Formula	Space group	Theory	Result
cubic K$_{2}$TiTaO$_{6}$	Fm$\bar{3}$m	r2SCAN	N(E) within ~0.2 eV of E$_{F}$ 0.468 states/eV per atom
rhombohedral CsTlPb$_{2}$Cl$_{6}$	R3	AM05	electron band mass 1.20 m₀
trigonal Pb$_{2}$CGe	P3m1	PET-MAD-S 1.6 (machine-learned potential)	Hill-averaged shear modulus G$_{H}$ 23.40 GPa; polycrystalline Young's modulus (Hill) 61.48 GPa; elastic stiffness constant C$_{11}$ 84.51 GPa; elastic stiffness constant C$_{12}$ 37.32 GPa; elastic stiffness constant C$_{13}$ 37.61 GPa; elastic stiffness constant C$_{33}$ 103.3 GPa
orthorhombic AlBiO$_{4}$	Cmmm	HSE12	theoretical band gap E$_{g}$ 2.35 eV